Computed values

compound, symmetry, case, method, remark, result, experiment
indium gallium aluminum nitride InGa2Al3N6, Cm, -2.4% biaxial strain in the (010) plane, PET-OMat-S (machine-learned potential), -, "energy relative to the unstrained cell 15.34 meV/atom; mean in-plane stress, positive in tension -8.569 GPa", -
cesium vanadium sulfide Cs4V2S5, Cm, -, DFT-PBEsol, -, volume 39.8 Å³/atom, -
Al2BN3, -, sheet, DFT-PBE, -, ionization potential 5.32 eV, -
FeVS2Te2, -, atomically thin sheet, DFT-PBEsol, -, magnetic moment 0.05 μB/atom, -
Lu-Ta-Pt-Zn compound LuTaPtZn, P4mm, -, DFT-PBEsol, -, density of states within about 0.2 eV of the Fermi level 0.678 states/eV per atom; mean Fermi velocity 3.781 10⁵ m/s, -
W-Mo compound WMo, R-3m, -, PBE+rVV10L, doubtful: it includes the strain energy of another functional's geometry, energy relative to the Cmmm order -2.081 meV/atom, -
anatase TiO2, I41/amd, -, B3LYP, -, calculated band gap 3.84 eV, band gap 3.25 eV (anatase)
manganese aluminum telluride MnAl2Te4, Fmm2, -2.4% biaxial strain in the (001) plane, DFT-PBEsol, -, magnetic moment 0.00 μB/atom, -
Na3Cl2Br, P-6m2, "+3% biaxial strain in the (0001) plane, other dimensions held", DFT-r2SCAN, -, "energy relative to the unstrained cell 6.508 meV/atom; mean in-plane stress, positive in tension 1.728 GPa", -
Hf2ZrSSe5, P3m1, +0.8% biaxial strain in the (0001) plane, DFT-HSE06, -, calculated smallest direct gap 1.657 eV, -
Ca-Mn-Bi compound CaMnBi2, I-4m2, "+4.5% uniaxial strain along [100], other dimensions held", DFT-PBEsol, -, mean distance to the nearest neighbour 3.042 Å; shortest distance from Bi to its first shell of neighbours 2.782 Å; longest distance from Bi to its first shell of neighbours 3.467 Å, -
Nb4V2C3N3, P3m1, -, PET-OMat-S (machine-learned potential), -, shear modulus (Hill average) 111.6 GPa; Young's modulus (Hill average) 294.1 GPa; elastic constant C11 418.6 GPa; elastic constant C12 192.8 GPa; elastic constant C13 191.9 GPa; elastic constant C33 431.9 GPa, -
Ta2O5, Pmm2, "+1.6% uniaxial strain along [010], other dimensions held", DFT-PBE, -, mean distance to the nearest neighbour 1.951 Å; shortest distance from O to its first shell of neighbours 1.924 Å; longest distance from O to its first shell of neighbours 2.178 Å, -
TiNb3Ru4, P4/mmm, -3.6% biaxial strain in the (001) plane, DFT-PBE, -, calculated band gap 0.00 eV, -
HgS, P63/mmc, -, DFT (LDA), -, formation energy -0.27 eV/atom, "HgS (α, trigonal, P3121): formation enthalpy -59 kJ/mol"
tungsten molybdenum nitride WMoN2, P-3m1, -, SevenNet-0 (machine-learned potential), -, bulk modulus 396 GPa, -
lutetium iron aluminum oxide LuFeAl2O6, P4/mmm, at 2.5 GPa, DFT-PBE, -, calculated band gap 0.00 eV, -
GeZn3O4, P4/mmm, -, DFT-PBEsol, without LO-TO splitting, highest zone-center phonon 468 cm-1, -
wurtzite zinc monosulfide, -, started as wurtzite, Stillinger-Weber (force field), -, energy relative to the R3m structure 0.00 meV/atom, -
tungsten zirconium nitride W3ZrN4, P3m1, -, PET-OMat-S (machine-learned potential), without LO-TO splitting, highest zone-center phonon 673 cm-1, -
Mo2SSe3, -, sheet, DFT-PBE, doubtful, electron affinity 3.68 eV, -
potassium mercury antimonide KHgSb, P6_3/mmc, -, DFT-PBE, -, volume 36.4 Å³/atom, -
Ge2VBiS5, P3m1, at 1.5 GPa, r2SCAN+rVV10, -, largest spin moment on one atom 1.945 μB, -
europium niobium oxide EuNb2O6, P4/mmm, +1% uniaxial strain along [001], SevenNet-0 (machine-learned potential), -, "energy relative to the unstrained cell 1.170 meV/atom; uniaxial stress, positive in tension 2.582 GPa", -